DFT results

tantalum silicide (Ta$_{3}$Si$_{2}$) (space group P4/mbm), arsenic replacing silicon (As$_\text{Si}$), 1 out of 12
functional: DFT-r2SCAN
a-axis lattice constant: 6.686 angstrom
c: 3.513 angstrom
⟨d⟩ from the doped site to its 9 NNs: 2.656 angstrom
relative change in volume per atom: 0.528 %

CaPd$_{2}$In$_{7}$ intermetallic (space group I4/mmm), neutral indium monovacancy (V$_\text{In}$) (10-fold site), 30-atom cell, μ$_{i}$ = μ$_{i}$(pure element)
functional: DFT-r2SCAN
ΔE$_{f}$: 2.0 eV

Al$_{2}$GaN$_{2}$P (space group P1), neutral aluminum monovacancy (V$_\text{Al}$) (site 2 of 4), 24-atom cell, μ$_{i}$ = μ$_{i}$(pure element)
functional: BLYP
remark: doubtful: it includes the strain energy of another functional's geometry
ΔE$_{f}$: 3.0 eV

titanium tin oxide (Ti$_{2}$SnO$_{6}$) (space group P$\bar{3}$1m)
functional: rigid-ion Morse (force field)
Voigt–Reuss–Hill shear modulus: 121.2 GPa
isotropic Young's modulus in the Voigt–Reuss–Hill (VRH) scheme: 305.2 GPa
second-order elastic constant C$_{11}$: 391.6 GPa
second-order elastic constant C$_{12}$: 143.2 GPa
second-order elastic constant C$_{13}$: 133.3 GPa
second-order elastic constant C$_{33}$: 310.4 GPa

Ag$_{2}$S$_{2}$SnTe (space group Cmc2$_{1}$), (1 0 0) surface, 18.4-Å-thick slab
functional: GAM
ionization potential: 5.3 eV

cadmium zinc telluride (Cd$_{2}$Zn$_{5}$Te$_{7}$) (space group R3m), neutral cadmium monovacancy (V$_\text{Cd}$) (site 1 of 2), 42-atom cell, μ$_{i}$ = μ$_{i}$(pure element)
functional: DFT-PBEsol
ΔE$_{f}$: 1.9 eV

La$_{5}$AuSn$_{2}$ intermetallic (space group Pbam), (1 0 0) surface, 12.1-Å-thick slab
functional: WC
calculated energy band gap: 0.0 eV

Ba$_{2}$Au$_{3}$AgGa$_{4}$ intermetallic (space group C222), cesium replacing barium (Cs$_\text{Ba}$), 1 out of 6
functional: WC
remark: doubtful: it includes the strain energy of another functional's geometry
substitution energy: 2.1 eV

Mn$_{10}$FeCoNi$_{8}$ intermetallic (space group I4/m)
functional: DFT-PBEsol
magnetization M: 2.2 μB/atom

Hf$_{3}$RhCo$_{2}$ intermetallic (space group P4/mmm)
functional: SevenNet-l3i5 (machine-learned potential)
E$_{f}$: -0.6 eV per atom

cobalt zinc germanide (Co$_{3}$Zn$_{2}$Ge$_{2}$) (space group R$\bar{3}$m), palladium replacing cobalt (Pd$_\text{Co}$) (11-fold site), 1 out of 12
functional: MS-PBEl
remark: doubtful: it includes the strain energy of another functional's geometry
substitution energy: -0.5 eV

calcium hafnium nitride (CaHfN$_{2}$) (space group R$\bar{3}$m)
functional: DFT-r2SCAN
a-axis lattice constant: 3.274 angstrom
c: 16.76 angstrom
D$_{calc}$: 7.894 g/cm3
mean nearest-neighbour (NN) spacing: 2.293 angstrom
average distance d$_{avg}$ from Hf to the 6 nearest atoms: 2.230 angstrom